Calculated properties

1. ZrC (space group Fm-3m), B trapped at a vacancy of Zr, B next to 4 C, host C displaced off the lattice sites: PBEsol on rescaled r2SCAN geometries (remark: not checked against measurements; the lone vacancy reconstructs, with host C displaced off the lattice sites) vacancy trapping energy of interstitial boron neglecting zero-point energy (positive when trapping is favorable) 4.04 eV, vacancy trap binding energy for the boron interstitial (attraction positive, r2SCAN ZPVE included) 4.07 eV
2. Mo2C (space group Pbcn), B trapped at a vacancy of C, B next to 6 Mo: r2SCAN+rVV10 on rescaled r2SCAN geometries (remark: not checked against measurements) vacancy trapping energy of interstitial boron neglecting zero-point energy (positive when trapping is favorable) 1.75 eV, vacancy trap binding energy for the boron interstitial (attraction positive, r2SCAN ZPVE included) 1.74 eV